DFT results

Compound  Symmetry  Case  Method  Result
hexagonal iron monosilicide  P6_3/mmc  starting prototype: wurtzite  MACE-MPA-0 (machine-learned potential)  volume 14.9 Å³/atom
hexagonal Lu3O8  P-62m  -  r²SCAN  energy of formation -1.69 eV/atom
monoclinic Hf2CrSi2  C2/m  ferromagnetic order  PBEsol  energy of formation -0.69 eV/atom
monoclinic Ba2InGaO5  Cm  under biaxial strain of -0.5% in the (001) plane  LDA  hole mass (harmonic mean over directions) 3.184 m_e